Calculated properties

Crystal & Case & Functional & Remark & Lattice strain along c if the cell were freed [%] & Lattice strain perpendicular to c if the cell were freed [%] & Linear lattice strain per dopant density [Å³] & Calculated change in the band gap from the dopants' lattice strain alone [eV] \\
\hline
heavily Ti-doped 4H-SiC (P6_3mc) with 6.25% substitution on the Si sublattice (3.0×10²¹ cm⁻³) & periodic array of neutral dopants, site beside 4 C (quasi-cubic), at the undoped r2SCAN lattice, site symmetry 3m & r²SCAN & not checked against measurements; another form is close in energy, and other methods may prefer it & 0.461 & 0.606 & 1.84 & 0.008 \\